First-principles data

Compound & System & Theory & Remark & Result \\
\hline
(10$\bar{1}$0) face of β-Si$_{3}$N$_{4}$ (4.5 NH$_{2}$ + 4.5 NH per nm²) after adsorption of 0.8 HCl per nm² & surface unit cell of 1.32 nm² & r2SCAN+rVV10 & - & mean QTAIM (Bader) atomic charge of added H bonded to 1 N 0.48 e; mean bonded H-N interatomic distance, added H attached to 1 N 1.033 Å \\
H adsorbed on clean NbN(100), coverage 20.6 nm⁻² & surface unit cell of 0.78 nm² & r2SCAN+rVV10 & a rebuilt layer, which a real surface needn't reach & mean QTAIM (Bader) atomic charge of added H bonded to 1 N 0.40 e; mean bonded H-N interatomic distance, added H attached to 1 N 1.020 Å \\
fluorinated m-ZrO$_{2}$ (001) surface, bridging F density 7.5 nm⁻², following replacement of 2.8 O nm⁻² at 2 F per O & surface unit cell of 1.07 nm² & r2SCAN+rVV10 & a rebuilt layer, which a real surface needn't reach & mean QTAIM (Bader) atomic charge of added F bonded to 1 Zr -0.66 e; mean bonded F-Zr interatomic distance, added F attached to 1 Zr 1.896 Å \\
diamond(100) slab with Cl surface coverage of 7.9 atoms per square nanometre, built from the bare (2×1) surface with symmetric dimers & surface unit cell of 1.01 nm² & r2SCAN+rVV10 & r2SCAN+rVV10's magnetism here may be an artefact & mean QTAIM (Bader) atomic charge of added Cl bonded to 1 C -0.21 e; mean bonded Cl-C interatomic distance, added Cl attached to 1 C 1.752 Å \\
α-MoO$_{3}$(010) (initially bare) at a coverage of 7.0 HBr/nm² & surface unit cell of 1.29 nm² & r2SCAN+rVV10 & a rebuilt layer, which a real surface needn't reach; the slab may be too thin & mean QTAIM (Bader) atomic charge of added H bonded to 1 O 0.64 e; mean bonded H-O interatomic distance, added H attached to 1 O 0.997 Å \\
GaN(10$\bar{1}$0):F,H (one F per top Ga, one H per top N) + 4.1 HF nm⁻² & surface unit cell of 0.99 nm² & r2SCAN+rVV10 & a rebuilt layer, which a real surface needn't reach & mean QTAIM (Bader) atomic charge of added H bonded to 1 N 0.41 e; mean bonded H-N interatomic distance, added H attached to 1 N 1.022 Å \\
rearranged hydroxylated hexagonal La$_{2}$O$_{3}$(0001) surface with OH groups, after substitution of Br for 10.0 OH per nm² & surface unit cell of 1.20 nm² & r2SCAN+rVV10 & a rebuilt layer, which a real surface needn't reach & mean QTAIM (Bader) atomic charge of added Br bonded to 3 La -0.76 e; mean bonded Br-La interatomic distance, added Br attached to 3 La 3.218 Å \\
S-covered Au(100) at a coverage of 8.9 S atoms/nm², starting from the clean surface & surface unit cell of 1.34 nm² & r2SCAN+rVV10 & a rebuilt layer, which a real surface needn't reach & mean QTAIM (Bader) atomic charge of added S bonded to 3 Au -0.28 e; mean bonded S-Au interatomic distance, added S attached to 3 Au 2.356 Å \\